DFT results

Nb in place of Ti at the 180° domain wall on (100) in tetragonal PbTiO3, with a and b clamped to SrTiO3, charge +1, defect at (0.5, 0.5, 0.5) of the non-polar parent's cell, one defect per 145 Å² of wall, wall moving held flat | LDA on r2SCAN+rVV10 geometries (remark: not checked against measurements; may not be converged with the cell's length) | barrier for the same area of wall without the defect 0.849 eV
polar orthorhombic Pca2₁ Hf0.5Zr0.5O2 with La on an Hf site paired with a vacant O site at the 180° domain wall on (100), with the tetragonal pattern reversed and the polar layers in register, cations ordered in planes that alternate along c, charge +1, defect at (0, 0, 0) and (0.25, -0.25, 0.25) of the non-polar parent's cell, 3-fold O site, one defect per 51 Å² of wall, wall moving with oxygen crossing the cation plane | r2SCAN on r2SCAN+rVV10 geometries (remark: not checked against measurements) | barrier for the same area of wall without the defect 0.105 eV
a vacancy of O at the head-to-tail 90° domain wall on (011) in polar orthorhombic (Pca21) HfO2, a twin that exchanges b and c, by the operation (a,c,b), charge 0, defect at (0.25, 0.75, 0.75) of the non-polar parent's cell, 3-fold O site, one defect per 74 Å² of wall, wall moving with oxygen staying in its cation tetrahedron | HSE06 on r2SCAN+rVV10 geometries (remark: not checked against measurements) | barrier for the same area of wall without the defect 0.060 eV
Li_Zn substitutional defect at the 180° DW on (21-30) in wz-ZnO, IDB*, kink density 1 per 2.5 cells, wall displacement via kink migration, charge -1, wall coverage one defect per 89 Å² | r2SCAN on r2SCAN+rVV10 geometries (remark: not checked against measurements) | barrier for the same area of wall without the defect 0.486 eV
polar orthorhombic Pca2₁ ZrO2 with Y on an Zr site paired with a vacant O site at the 180° domain wall on (100), with the tetragonal pattern reversed and the polar layers in register, charge +1, defect at (0, 0, 0) and (0.25, -0.25, 0.25) of the non-polar parent's cell, 3-fold O site, one defect per 51 Å² of wall, wall moving with oxygen crossing the cation plane | r2SCAN on r2SCAN+rVV10 geometries (remark: not checked against measurements) | barrier for the same area of wall without the defect 0.071 eV
N in place of O at the 180° domain wall on (100) in polar orthorhombic (Pca21) Hf0.5Zr0.5O2, with the tetragonal pattern kept and the polar layers in register, cations ordered in planes that alternate along c, charge -1, defect at (0.25, 0.75, 0.25) of the non-polar parent's cell, 3-fold O site, one defect per 51 Å² of wall, wall moving with oxygen staying in its cation tetrahedron | LDA on r2SCAN+rVV10 geometries (remark: not checked against measurements; depends on the cell's width) | barrier for the same area of wall without the defect 0.293 eV
H dopant on the O site at the 180° (010) domain wall in orthorhombic Pca2_1 HfO2, tetragonal mode preserved across the wall, polar layers in registry, charge state +1, defect at (0.25, 0.75, 0.25) in the nonpolar parent cell, 3-fold coordinated O site, one defect per 53 Å² of wall, wall motion with O remaining inside its cation tetrahedron | LDA on r2SCAN+rVV10 geometries (remark: not checked against measurements) | barrier for the same area of wall without the defect 0.191 eV
Zr_Ga substitutional defect at the 180° DW on (21-30) in wz-GaN, IDB*, kink density 1 per 2.5 cells, wall displacement via kink migration, charge +1, wall coverage one defect per 87 Å² | PBEsol on r2SCAN+rVV10 geometries (remark: not checked against measurements) | barrier for the same area of wall without the defect 1.095 eV
Y in place of Hf at the 180° domain wall on (100) in polar orthorhombic (Pca21) HfO2, with the tetragonal pattern kept and the polar layers in register, charge -1, defect at (0, 0, 0) of the non-polar parent's cell, one defect per 51 Å² of wall, wall moving with oxygen staying in its cation tetrahedron | r2SCAN+rVV10 (remark: not checked against measurements; depends on the cell's width) | barrier for the same area of wall without the defect 0.308 eV
Fe in place of Ti paired with a vacancy of O at the head-to-tail 90° domain wall on (101) in tetragonal PbTiO3, charge +1, defect at (0.5, 0.5, 0.5) and (0.5, 0.5, 1) of the non-polar parent's cell, one defect per 89 Å² of wall | PBEsol on r2SCAN+rVV10 geometries (remark: not checked against measurements; a lower bound) | barrier for the same area of wall without the defect 0.047 eV
N dopant on the O site at the 180° (010) domain wall in orthorhombic Pca2_1 HfO2, tetragonal mode preserved across the wall, polar layers in registry, charge state -1, defect at (0.25, 0.75, 0.25) in the nonpolar parent cell, 3-fold coordinated O site, one defect per 106 Å² of wall, wall motion with O remaining inside its cation tetrahedron | r2SCAN+rVV10 (remark: not checked against measurements) | barrier for the same area of wall without the defect 0.523 eV
Sc_Al–V_N complex at the 180° (10-10) domain wall in wurtzite AlN, zigzag IDB* wall, defect with q = +1 at (0.333, 0.667, 0) + (-0.333, 0.333, 0) (non-polar parent cell, fractional), A_wall = 185 Å² per defect, flat-wall switching path | PBEsol on r2SCAN+rVV10 geometries (remark: not checked against measurements) | barrier for the same area of wall without the defect 5.594 eV